First-principles data

Calculations on TaV2Pt (P42/mmc) with DFT-r2SCAN yield a plasma frequency ω_p of 2.49 eV, a root-mean-square Fermi velocity of 2.10 ×10⁵ m/s, a ρ_0λ product of 18.2 ×10⁻¹⁶ Ω m², a smallest principal plasma frequency of 2.43 eV, a largest principal plasma frequency of 2.61 eV and a resistivity × MFP along the best axis of 16.3 ×10⁻¹⁶ Ω m².